Computed values

Within RPBE ΔSCF on r²SCAN+rVV10 geometries, a surface Co atom (bonded to 9 Co, and to S of the adsorbate; 0.1 Å above the adsorbate-free surface's top heavy atom; one of 3 alike) beside reacted SOCl2 (split into S (on Co), O (on Co) and 2 × Cl (on Co)) on adsorbate-free Co (0001) facet (coverage = 1.19/nm2) (remark: its calibration, in a metal, may not carry over; other products may be lower; about the mean of a spin-split line) is found to have a core-level Co 2p3/2 binding energy (from the Fermi level, calibrated to one measured line) of 778.17 eV.